Q: What does DFT (r2SCAN) give for tetragonal La2NiGa (P4/mmm)?
A: The mean density of states in a window of roughly ±0.2 eV centred on EF is 0.733 states/eV per atom, the mean Fermi speed is 3.894 10⁵ m/s, the Drude ħω_p (rms average over x, y and z) is 3.932 eV, the basal-plane Drude plasma energy ħω_p is 3.988 eV, the ρ0λ averaged over transport directions is 14.64 10⁻¹⁶ Ω m² and the ρλ perpendicular to the c-axis is 13.90 10⁻¹⁶ Ω m².

Q: What does HSE12s give for Ti4GaSn (P-6m2) (-4.5% biaxial strain in the (11-20) plane)?
A: The mean density of states in a window of roughly ±0.2 eV centred on EF is 0.608 states/eV per atom, the strain energy per atom is 65.78 meV atom⁻¹ and the average in-plane normal stress (+ tensile, − compressive) is -15.32 GPa.

Task: estimate the hybrid DFT (HSE06) result for BaCaN4 (C2) (-3% biaxial strain in the (001) plane).
Answer: mean density of states in a window of roughly ±0.2 eV centred on EF 0.333 states/eV per atom

Q: What does r²SCAN+rVV10+SOC give for 1T-MnSe2 (P-3m1) (+2.25% biaxial strain in the (0001) plane, other dimensions held)?
A: The mean density of states in a window of roughly ±0.2 eV centred on EF is 0.278 states/eV per atom, the largest on-site spin moment is 3.513 μ_B and the maximum absolute local orbital moment is 0.023 μ_B.
In the lab, unstrained MnSe2 (pyrite, Pa-3) shows an ordered moment of 5 μB (for Mn).

Q: What does DFT (r2SCAN) give for tetragonal Y3Ni2Au (P4/mmm) (using the Y3Ni2Cu cell parameters)?
A: The mean density of states in a window of roughly ±0.2 eV centred on EF is 0.677 states/eV per atom.

Q: What does r²SCAN+rVV10 give for orthorhombic Ta3W (Cmcm) (using the V3W cell parameters)?
A: The mean density of states in a window of roughly ±0.2 eV centred on EF is 0.761 states/eV per atom.

Task: estimate the DFT (PBEsol) result for Ca3AuN (Pm-3m).
Answer: mean density of states in a window of roughly ±0.2 eV centred on EF 0.505 states/eV per atom

Task: estimate the DFT (PBEsol) result for tetragonal ordered InZr0.5Ti0.5 (P4mm).
Answer: mean density of states in a window of roughly ±0.2 eV centred on EF 0.854 states/eV per atom, mean Fermi speed 3.132 10⁵ m/s, Drude ħω_p (rms average over x, y and z) 3.997 eV, basal-plane Drude plasma energy ħω_p 4.223 eV, free-carrier plasma energy in the c direction 3.501 eV and ρ0λ averaged over transport directions 13.05 10⁻¹⁶ Ω m²

Task: estimate the DFT (r2SCAN) result for Nb2Ge3 (I4/mmm) (on the lattice of W2Ge3).
Answer: mean density of states in a window of roughly ±0.2 eV centred on EF 0.438 states/eV per atom, Drude ħω_p (rms average over x, y and z) 4.196 eV, basal-plane Drude plasma energy ħω_p 3.436 eV, free-carrier plasma energy in the c direction 5.405 eV, ρ0λ averaged over transport directions 16.15 10⁻¹⁶ Ω m² and ρλ perpendicular to the c-axis 20.89 10⁻¹⁶ Ω m²

Task: estimate the DFT (r2SCAN) result for cubic Li2NaZnF6 (Fm-3m) (remark: doubtful: the average over energy may be far from the value at the Fermi level itself, and can even change the other way).
Answer: mean density of states in a window of roughly ±0.2 eV centred on EF 0.829 states/eV per atom

Task: estimate the r²SCAN+SOC result for tetragonal Zr2AgAl (P4/mmm) (under uniaxial strain of +1% in the [110] direction) (remark: doubtful: the average over energy may be far from the value at the Fermi level itself, and can even change the other way).
Answer: mean density of states in a window of roughly ±0.2 eV centred on EF 0.800 states/eV per atom

Task: estimate the DFT (PBEsol) result for rhombohedral Ca2Rh3Ni (R-3m).
Answer: mean density of states in a window of roughly ±0.2 eV centred on EF 0.900 states/eV per atom, arithmetic mean of the Voigt and Reuss shear moduli 57.16 GPa, Young's modulus E in the Hill approximation 150.0 GPa, C11 222.7 GPa, C12 113.6 GPa and C13 77.75 GPa

Task: estimate the DFT (r2SCAN) result for cubic PtPd6Cu (Fm-3m).
Answer: mean density of states in a window of roughly ±0.2 eV centred on EF 1.419 states/eV per atom

Q: What does HISS give for Au5Sn (R32)?
A: The mean density of states in a window of roughly ±0.2 eV centred on EF is 0.202 states/eV per atom.

Q: What does r²SCAN+rVV10 give for TiNbSe4 (P2/m) (+2% biaxial strain in the (001) plane)?
A: The mean density of states in a window of roughly ±0.2 eV centred on EF is 0.515 states/eV per atom, the strain energy per atom is 7.654 meV atom⁻¹ and the average in-plane normal stress (+ tensile, − compressive) is 2.824 GPa.

Task: estimate the HSEsol result for orthorhombic MoRhCu (Imm2).
Answer: mean density of states in a window of roughly ±0.2 eV centred on EF 0.456 states/eV per atom and mean Fermi speed 6.010 10⁵ m/s

Task: estimate the r²SCAN+SOC result for tetragonal Nb2Ga (I4/mmm).
Answer: mean density of states in a window of roughly ±0.2 eV centred on EF 0.933 states/eV per atom and mean Fermi speed 2.836 10⁵ m/s

Q: What does hybrid DFT (HSE06) give for tetragonal Fe4Al3Ge (P4/mmm) (remark: doubtful: it relaxed to a cell whose proportions differ from the given one's by over 8%)?
A: The mean density of states in a window of roughly ±0.2 eV centred on EF is 0.227 states/eV per atom, the spin polarisation of the electronic states near the Fermi level is -25.32 % and the largest on-site spin moment is 2.966 μ_B.

Task: estimate the DFT (PBEsol) result for rhombohedral LaFeCo2 (R-3m).
Answer: mean density of states in a window of roughly ±0.2 eV centred on EF 1.040 states/eV per atom, mean Fermi speed 2.404 10⁵ m/s, spin polarisation of the electronic states near the Fermi level -27.97 %, arithmetic mean of the Voigt and Reuss shear moduli 41.80 GPa, Young's modulus E in the Hill approximation 110.7 GPa and C11 225.4 GPa

Task: estimate the DFT (PBEsol) result for RuSi (Immm).
Answer: mean density of states in a window of roughly ±0.2 eV centred on EF 0.413 states/eV per atom and mean Fermi speed 4.402 10⁵ m/s

Q: What does DFT (PBEsol) give for In2CuAu (Amm2)?
A: The mean density of states in a window of roughly ±0.2 eV centred on EF is 0.336 states/eV per atom.

Q: What does r²SCAN+rVV10 give for 1T-VTe2 (P-3m1) (-3% biaxial strain in the (0001) plane)?
A: The mean density of states in a window of roughly ±0.2 eV centred on EF is 0.602 states/eV per atom, the mean Fermi speed is 2.298 10⁵ m/s, the spin polarisation of the electronic states near the Fermi level is 73.31 % and the largest on-site spin moment is 1.565 μ_B.

Q: What does DFT (LDA) give for tetragonal RhPdNi2Ge2 (P4mm)?
A: The mean density of states in a window of roughly ±0.2 eV centred on EF is 0.378 states/eV per atom.

Q: What does DFT (PBEsol) give for CrB-type YGe (Cmcm) (+1.6% (001) biaxial strain, out-of-plane dimension fixed)?
A: The mean density of states in a window of roughly ±0.2 eV centred on EF is 0.494 states/eV per atom, the mean Fermi speed is 4.618 10⁵ m/s, the strain energy per atom is 7.193 meV atom⁻¹ and the average in-plane normal stress (+ tensile, − compressive) is 3.161 GPa.